Compound & Symmetry & Case & Functional & Remark & Result \\
\hline
MoNbAs3 & C2/m & -2.4% biaxial strain in the (100) plane & PBEsol+DMFT & - & max. long-lived d moment (PM state) 0.132 μ_B; instantaneous d-shell moment (maximum over sites) 1.760 μ_B; quasi-particle mass in units of the bare band mass 1.102 \\
Mn2CoSi3 & Cmmm & +3% uniaxial strain along [100] & PBEsol+DMFT & - & max. long-lived d moment (PM state) 1.495 μ_B; instantaneous d-shell moment (maximum over sites) 2.314 μ_B \\
NbIr3Al2 & P4/mmm & - & PBEsol+DMFT & - & max. long-lived d moment (PM state) 0.087 μ_B; instantaneous d-shell moment (maximum over sites) 1.710 μ_B; quasi-particle mass in units of the bare band mass 1.052 \\
Hf2Co2Zn & Immm & - & PBEsol+DMFT & - & max. long-lived d moment (PM state) 0.150 μ_B; instantaneous d-shell moment (maximum over sites) 1.413 μ_B; quasi-particle mass in units of the bare band mass 1.193 \\
Sc5Fe4Ga & P4/mmm & - & PBEsol+DMFT & - & max. long-lived d moment (PM state) 1.350 μ_B; instantaneous d-shell moment (maximum over sites) 2.114 μ_B; quasi-particle mass in units of the bare band mass 2.281 \\
fluorite-type FeSi2 & - & - & PBEsol+DMFT & - & max. long-lived d moment (PM state) 0.292 μ_B; instantaneous d-shell moment (maximum over sites) 1.601 μ_B; quasi-particle mass in units of the bare band mass 1.337 \\
Mn7CuN2 & P4/mmm & - & PBEsol+DMFT & - & max. long-lived d moment (PM state) 3.905 μ_B; instantaneous d-shell moment (maximum over sites) 3.991 μ_B \\
MgMn2Al5 & I4/mmm & - & PBEsol+DMFT & - & max. long-lived d moment (PM state) 2.153 μ_B; instantaneous d-shell moment (maximum over sites) 2.697 μ_B \\
Ru2NiSn & P4/mmm & - & PBEsol+DMFT & - & max. long-lived d moment (PM state) 0.149 μ_B; instantaneous d-shell moment (maximum over sites) 1.492 μ_B; quasi-particle mass in units of the bare band mass 1.387 \\
Zr4Ir2Co & R-3m & at 4 GPa & PBEsol+DMFT & - & max. long-lived d moment (PM state) 0.704 μ_B; instantaneous d-shell moment (maximum over sites) 1.565 μ_B; quasi-particle mass in units of the bare band mass 1.546 \\
FeCo3 & P4/mmm & - & PBEsol+DMFT & not the ground state & max. long-lived d moment (PM state) 1.532 μ_B; instantaneous d-shell moment (maximum over sites) 2.256 μ_B; quasi-particle mass in units of the bare band mass 2.263 \\
FeNi9Zn2 & P4/mmm & -2% (001) biaxial strain & PBEsol+DMFT & - & max. long-lived d moment (PM state) 2.250 μ_B; instantaneous d-shell moment (maximum over sites) 2.574 μ_B \\
Ti3PbO & Pm-3m & - & PBEsol+DMFT & - & max. long-lived d moment (PM state) 0.556 μ_B; instantaneous d-shell moment (maximum over sites) 1.706 μ_B; quasi-particle mass in units of the bare band mass 1.627 \\
Ir2PtMn & Pmmm & fixed Co2PtMn cell & PBEsol+DMFT & - & max. long-lived d moment (PM state) 0.587 μ_B; instantaneous d-shell moment (maximum over sites) 2.083 μ_B; quasi-particle mass in units of the bare band mass 1.312 \\
Mn3Fe3Co2Ni2 & P4mm & -1.5% (001) biaxial strain & PBEsol+DMFT & - & max. long-lived d moment (PM state) 1.597 μ_B; instantaneous d-shell moment (maximum over sites) 2.364 μ_B; quasi-particle mass in units of the bare band mass 2.398 \\
Co3Al4 & I4/mmm & under biaxial strain of +1.5% in the (001) plane, other dimensions fixed & PBEsol+DMFT & - & max. long-lived d moment (PM state) 0.551 μ_B; instantaneous d-shell moment (maximum over sites) 1.432 μ_B; quasi-particle mass in units of the bare band mass 2.083 \\
Mn2FeIr2CoAl2 & P-4m2 & - & PBEsol+DMFT & - & max. long-lived d moment (PM state) 3.234 μ_B; instantaneous d-shell moment (maximum over sites) 3.465 μ_B \\
BeNi2Si & P4/mmm & - & PBEsol+DMFT & - & max. long-lived d moment (PM state) 0.034 μ_B; instantaneous d-shell moment (maximum over sites) 0.926 μ_B; quasi-particle mass in units of the bare band mass 1.139 \\
FeCoSi & Pnma & at 5 GPa & PBEsol+DMFT & - & max. long-lived d moment (PM state) 0.594 μ_B; instantaneous d-shell moment (maximum over sites) 1.778 μ_B; quasi-particle mass in units of the bare band mass 1.633 \\
MoCo2Ni & P4/mmm & - & PBEsol+DMFT & - & max. long-lived d moment (PM state) 0.166 μ_B; instantaneous d-shell moment (maximum over sites) 1.763 μ_B; quasi-particle mass in units of the bare band mass 1.349 \\
Sc2IrCo & P4/mmm & - & PBEsol+DMFT & - & max. long-lived d moment (PM state) 0.292 μ_B; instantaneous d-shell moment (maximum over sites) 1.445 μ_B; quasi-particle mass in units of the bare band mass 1.495 \\
Mg2NiO4 & Cmmm & - & PBEsol+DMFT & - & max. long-lived d moment (PM state) 0.000 μ_B; instantaneous d-shell moment (maximum over sites) 1.175 μ_B \\
Au7Ni2 & P-31m & - & PBEsol+DMFT & - & max. long-lived d moment (PM state) 0.534 μ_B; instantaneous d-shell moment (maximum over sites) 1.017 μ_B; quasi-particle mass in units of the bare band mass 2.676 \\
Ti3Nb3Ir2 & Pmm2 & - & PBEsol+DMFT & - & max. long-lived d moment (PM state) 0.195 μ_B; instantaneous d-shell moment (maximum over sites) 1.734 μ_B; quasi-particle mass in units of the bare band mass 1.141 \\
CoIn2GeO6 & R3 & - & PBEsol+DMFT & - & max. long-lived d moment (PM state) 2.874 μ_B; instantaneous d-shell moment (maximum over sites) 2.898 μ_B \\
TiCoCuNi & F-43m & - & PBEsol+DMFT & - & max. long-lived d moment (PM state) 0.465 μ_B; instantaneous d-shell moment (maximum over sites) 1.629 μ_B; quasi-particle mass in units of the bare band mass 1.592 \\
Mn2Hf3Si4 & C2/m & - & PBEsol+DMFT & - & max. long-lived d moment (PM state) 0.354 μ_B; instantaneous d-shell moment (maximum over sites) 1.903 μ_B; quasi-particle mass in units of the bare band mass 1.275 \\
Ni4FeAl5 & P4/mmm & - & PBEsol+DMFT & - & max. long-lived d moment (PM state) 0.273 μ_B; instantaneous d-shell moment (maximum over sites) 1.611 μ_B; quasi-particle mass in units of the bare band mass 1.274 \\
Mn3Ge & P63/mmc & - & PBEsol+DMFT & - & max. long-lived d moment (PM state) 1.545 μ_B; instantaneous d-shell moment (maximum over sites) 2.429 μ_B; quasi-particle mass in units of the bare band mass 3.591 \\
CrPt12Zn3 & P4/mmm & - & PBEsol+DMFT & - & max. long-lived d moment (PM state) 3.152 μ_B; instantaneous d-shell moment (maximum over sites) 3.493 μ_B \\
Ni5Cu & P-6m2 & +0.75% biaxial strain in the (0001) plane & PBEsol+DMFT & - & max. long-lived d moment (PM state) 0.330 μ_B; instantaneous d-shell moment (maximum over sites) 1.040 μ_B; quasi-particle mass in units of the bare band mass 2.286 \\
Hf3V2Se9Te & P3m1 & - & PBEsol+DMFT & - & max. long-lived d moment (PM state) 1.166 μ_B; instantaneous d-shell moment (maximum over sites) 2.118 μ_B; quasi-particle mass in units of the bare band mass 2.128 \\